SevenNet-l3i5 (machine-learned potential) gives Ni2AgCuSn4 (P-3m1) a shear modulus (Hill average) of 22.72 GPa, a Young's modulus (Hill average) of 62.14 GPa, an elastic constant C11 of 103.4 GPa, an elastic constant C12 of 74.83 GPa, an elastic constant C13 of 56.70 GPa and an elastic constant C33 of 120.7 GPa.
PBEsol gives Ba6ZrO8 (Fm-3m) a shear modulus (Hill average) of 42.15 GPa, a Young's modulus (Hill average) of 107.9 GPa, an elastic constant C11 of 141.3 GPa, an elastic constant C12 of 51.94 GPa and an elastic constant C44 of 40.53 GPa.
SevenNet-0 (machine-learned potential) gives SrPbHf$_{2}$O$_{6}$ (P4/mmm) a shear modulus (Hill average) of 87.37 GPa, a Young's modulus (Hill average) of 223.2 GPa, an elastic constant C11 of 323.9 GPa, an elastic constant C12 of 89.49 GPa, an elastic constant C13 of 88.98 GPa and an elastic constant C33 of 322.8 GPa.
PET-OMat-S (machine-learned potential) gives CdMg3S3Te (R3m) a shear modulus (Hill average) of 16.89 GPa, a Young's modulus (Hill average) of 45.29 GPa, an elastic constant C11 of 73.46 GPa, an elastic constant C12 of 36.16 GPa, an elastic constant C13 of 32.10 GPa and an elastic constant C33 of 78.49 GPa.
PET-OMat-S (machine-learned potential) predicts that Ru3Co2NiAl2 (P4/mmm) has a shear modulus (Hill average) of 79.91 GPa, a Young's modulus (Hill average) of 211.2 GPa, an elastic constant C11 of 296.0 GPa, an elastic constant C12 of 103.0 GPa, an elastic constant C13 of 187.3 GPa and an elastic constant C33 of 235.4 GPa.
EAM (force field) gives Co$_{3}$Pt$_{4}$Cu$_{5}$ (P3m1) a shear modulus (Hill average) of 46.94 GPa, a Young's modulus (Hill average) of 128.4 GPa, an elastic constant C11 of 229.6 GPa, an elastic constant C12 of 148.9 GPa, an elastic constant C13 of 111.3 GPa and an elastic constant C33 of 260.8 GPa.
PET-OMat-S (machine-learned potential) gives CaRuCoO$_{6}$ (P-31m) a shear modulus (Hill average) of 33.49 GPa, a Young's modulus (Hill average) of 88.91 GPa, an elastic constant C11 of 170.6 GPa, an elastic constant C12 of 91.40 GPa, an elastic constant C13 of 53.58 GPa and an elastic constant C33 of 92.14 GPa.
rigid-ion Morse (force field) predicts that BaZr$_{4}$O$_{9}$ (Pmmn) has a shear modulus (Hill average) of 46.10 GPa, a Young's modulus (Hill average) of 123.4 GPa, a Poisson's ratio (Hill average) of 0.339, a longitudinal speed of sound in a polycrystal of 6.202 km/s, a transverse speed of sound in a polycrystal of 3.061 km/s and an elastic Debye temperature of 409.7 K.
SevenNet-l3i5 (machine-learned potential) gives CdSc$_{2}$SnO$_{6}$ (R3) (at the lattice parameters of MgSc$_{2}$SnO$_{6}$) a shear modulus (Hill average) of 61.28 GPa, a Young's modulus (Hill average) of 167.6 GPa, an elastic constant C11 of 320.2 GPa, an elastic constant C12 of 203.2 GPa, an elastic constant C13 of 158.9 GPa and an elastic constant C33 of 246.3 GPa.
MACE-MPA-0 (machine-learned potential) predicts that TaTi$_{3}$O$_{8}$ (R-3) has a shear modulus (Hill average) of 95.65 GPa, a Young's modulus (Hill average) of 252.5 GPa, an elastic constant C11 of 380.1 GPa, an elastic constant C12 of 164.5 GPa, an elastic constant C13 of 192.8 GPa and an elastic constant C33 of 266.9 GPa.
PET-MAD-S 1.6 (machine-learned potential) gives Ta$_{2}$Si$_{2}$CGe$_{3}$ (Cmm2) a shear modulus (Hill average) of 56.48 GPa, a Young's modulus (Hill average) of 147.7 GPa, a Poisson's ratio (Hill average) of 0.307, a longitudinal speed of sound in a polycrystal of 5.125 km/s, a transverse speed of sound in a polycrystal of 2.703 km/s and an elastic Debye temperature of 347.2 K.
PBEsol predicts that ZrGe$_{2}$O$_{6}$ (P-31m) has a shear modulus (Hill average) of 117.8 GPa, a Young's modulus (Hill average) of 300.8 GPa, an elastic constant C11 of 397.6 GPa, an elastic constant C12 of 163.6 GPa and an elastic constant C13 of 152.3 GPa.
MACE-MPA-0 (machine-learned potential) predicts that KLiMnCl$_{6}$ (P312) has a shear modulus (Hill average) of 5.24 GPa, a Young's modulus (Hill average) of 13.62 GPa, an elastic constant C11 of 22.76 GPa, an elastic constant C12 of 9.40 GPa, an elastic constant C13 of 6.12 GPa and an elastic constant C33 of 15.58 GPa.
PBEsol predicts that Mn$_{4}$NiIr$_{3}$ (I4/mmm) has a shear modulus (Hill average) of 71.94 GPa, a Young's modulus (Hill average) of 193.9 GPa, an elastic constant C11 of 378.1 GPa, an elastic constant C12 of 75.06 GPa, an elastic constant C13 of 192.6 GPa and an elastic constant C33 of 239.1 GPa.
PET-OMat-S (machine-learned potential) predicts that Co$_{4}$AgRu$_{5}$ (P4/mmm) has a shear modulus (Hill average) of 95.77 GPa, a Young's modulus (Hill average) of 249.2 GPa, an elastic constant C11 of 358.2 GPa, an elastic constant C12 of 109.0 GPa, an elastic constant C13 of 167.9 GPa and an elastic constant C33 of 276.1 GPa.
HSE06 predicts that dimanganese nitride (P-31m) (remark: doubtful) has a shear modulus (Hill average) of 61.65 GPa, a Young's modulus (Hill average) of 158.0 GPa, an elastic constant C11 of 208.0 GPa, an elastic constant C12 of 87.61 GPa, an elastic constant C13 of 62.05 GPa and an elastic constant C33 of 243.2 GPa.
PET-MAD-S 1.6 (machine-learned potential) predicts that ScTiPbN (P-3m1) (at the lattice parameters of ScTiSnN) has a shear modulus (Hill average) of 79.66 GPa, a Young's modulus (Hill average) of 198.4 GPa, an elastic constant C11 of 244.1 GPa, an elastic constant C12 of 93.73 GPa, an elastic constant C13 of 63.28 GPa and an elastic constant C33 of 243.0 GPa.
PET-OMat-S (machine-learned potential) gives Zr$_{2}$HgAl (Cmmm) a shear modulus (Hill average) of 38.00 GPa, a Young's modulus (Hill average) of 101.3 GPa, an energy relative to the P4/mmm structure of 36.12 meV/atom, a Poisson's ratio (Hill average) of 0.334, a longitudinal speed of sound in a polycrystal of 4.283 km/s and a transverse speed of sound in a polycrystal of 2.140 km/s.
PBEsol predicts that CsBiSe$_{2}$ (R3m) has a shear modulus (Hill average) of 17.72 GPa, a Young's modulus (Hill average) of 45.35 GPa, an elastic constant C11 of 54.21 GPa, an elastic constant C12 of 22.26 GPa and an elastic constant C13 of 23.05 GPa.
PET-MAD-S 1.6+D3(BJ) (machine-learned potential) gives silicon diselenide (I-42d) a shear modulus (Hill average) of 19.29 GPa, a Young's modulus (Hill average) of 47.36 GPa, an elastic constant C11 of 52.38 GPa, an elastic constant C12 of 2.79 GPa, an elastic constant C13 of 28.57 GPa and an elastic constant C33 of 49.13 GPa.
rev-vdW-DF2 gives hafnium diselenide (R-3m) a shear modulus (Hill average) of 16.61 GPa, a Young's modulus (Hill average) of 42.61 GPa, an elastic constant C11 of 113.7 GPa, an elastic constant C12 of 23.37 GPa and an elastic constant C13 of 8.91 GPa.
SevenNet-l3i5 (machine-learned potential) predicts that Na$_{2}$WF$_{6}$ (Immm) has a shear modulus (Hill average) of 24.26 GPa, a Young's modulus (Hill average) of 63.02 GPa, a Poisson's ratio (Hill average) of 0.299, a longitudinal speed of sound in a polycrystal of 4.158 km/s, a transverse speed of sound in a polycrystal of 2.227 km/s and an elastic Debye temperature of 315.2 K.
PET-MAD-S 1.6+D3(BJ) (machine-learned potential) gives AgIn$_{2}$AsS$_{2}$ (I-4m2) a shear modulus (Hill average) of 14.11 GPa, a Young's modulus (Hill average) of 39.09 GPa, an elastic constant C11 of 89.09 GPa, an elastic constant C12 of 33.91 GPa, an elastic constant C13 of 49.66 GPa and an elastic constant C33 of 66.71 GPa.
MACE-MPA-0 (machine-learned potential) predicts that ScCoBC (Pmc21) has a shear modulus (Hill average) of 86.97 GPa, a Young's modulus (Hill average) of 220.1 GPa, an energy relative to the Pmm2 order of -61.83 meV/atom, a Poisson's ratio (Hill average) of 0.265, a longitudinal speed of sound in a polycrystal of 7.511 km/s and a transverse speed of sound in a polycrystal of 4.247 km/s.
PET-MAD-S 1.6 (machine-learned potential) predicts that In2SnSTe2 (P3m1) has a shear modulus (Hill average) of 16.24 GPa, a Young's modulus (Hill average) of 41.56 GPa, an elastic constant C11 of 64.25 GPa, an elastic constant C12 of 30.79 GPa, an elastic constant C13 of 21.71 GPa and an elastic constant C33 of 31.21 GPa.
GFN1-xTB (tight binding) predicts that TaW7 (I4/mmm) has a shear modulus (Hill average) of 154.3 GPa, a Young's modulus (Hill average) of 399.4 GPa, an elastic constant C11 of 568.4 GPa, an elastic constant C12 of 148.9 GPa, an elastic constant C13 of 251.8 GPa and an elastic constant C33 of 462.1 GPa.
PET-OMat-S (machine-learned potential) predicts that In$_{5}$GaAlP$_{7}$ (R3m) has a shear modulus (Hill average) of 34.17 GPa, a Young's modulus (Hill average) of 86.81 GPa, an elastic constant C11 of 113.2 GPa, an elastic constant C12 of 40.93 GPa, an elastic constant C13 of 32.42 GPa and an elastic constant C33 of 128.9 GPa.
SevenNet-0 (machine-learned potential) gives Co$_{8}$Fe$_{4}$GaSi$_{3}$ (Pm-3m) a shear modulus (Hill average) of 43.13 GPa, a Young's modulus (Hill average) of 121.0 GPa, an elastic constant C11 of 226.7 GPa, an elastic constant C12 of 197.5 GPa, an elastic constant C44 of 85.58 GPa and a Poisson's ratio (Hill average) of 0.403.
r2SCAN gives 2H-InAgO$_{2}$ a shear modulus (Hill average) of 31.65 GPa, a Young's modulus (Hill average) of 87.66 GPa, an elastic constant C11 of 181.9 GPa, an elastic constant C12 of 75.00 GPa and an elastic constant C13 of 87.25 GPa.
PET-OMAD-S (machine-learned potential) gives ordered InP$_{0.2}$Sb$_{0.8}$ (I-4) (at p = 3 GPa) a shear modulus (Hill average) of 20.38 GPa, a Young's modulus (Hill average) of 54.84 GPa, an elastic constant C11 of 80.87 GPa, an elastic constant C12 of 44.80 GPa, an elastic constant C13 of 50.97 GPa and an elastic constant C33 of 76.45 GPa.
EAM (force field) predicts that Ti3Ag3Pd2 (R-3m) has a shear modulus (Hill average) of 34.50 GPa, a Young's modulus (Hill average) of 94.82 GPa, an elastic constant C11 of 190.7 GPa, an elastic constant C12 of 104.7 GPa, an elastic constant C13 of 85.88 GPa and an elastic constant C33 of 195.0 GPa.
rVV10 predicts that He (P63/mmc) (at 1.5 GPa) has a shear modulus (Hill average) of 3.40 GPa, a Young's modulus (Hill average) of 9.00 GPa, an elastic constant C11 of 13.54 GPa, an elastic constant C12 of 7.01 GPa and an elastic constant C13 of 5.04 GPa.